First-principles data

PbH₃Br (Cmc2₁)
functional: r2SCAN-L
me*: 0.42 m_e

C₈H₁₂P₄ (P1̄)
functional: r2SCAN+rVV10
remark: doubtful
me*: 1.92 m_e

CS2 (Cmce)
functional: LDA
remark: doubtful: it relaxed to a cell whose proportions differ from the given one's by over 8%
me*: 0.57 m_e

Li₂HCl (R3̄m), (0001) plane strained biaxially by +3%, remaining dimensions unchanged
functional: WC
me*: 0.48 m_e

CdGa2O4 (P-42m)
functional: PBEsol
me*: 0.23 m_e

YGeNO2 (Imma)
functional: PBEsol
me*: 0.74 m_e

Al₂SSe₂ (Cc), +1% uniaxial deformation along [001], cell otherwise fixed
functional: GLLB-SC
me*: 0.28 m_e

Ga6Al2Se5S3 (P3m1), +3% biaxial strain in the (0001) plane, other dimensions held
functional: r2SCAN+D3(BJ)
remark: doubtful
me*: 0.62 m_e

MgLaScO₄ (Aem2)
functional: r²SCAN
me*: 1.13 m_e

MgZn4STe4 (I-4m2)
functional: PBEsol
me*: 0.12 m_e

C2H7N3O2 (P-1), at 3 GPa
functional: rev-vdW-DF2
me*: 3.06 m_e

B2SbAs (Cm), +1% uniaxial strain along [100]
functional: WC
me*: 0.29 m_e